Q: What does r2SCAN give for Na3P in P63cm?
A: The electron band mass is 0.15 m_e.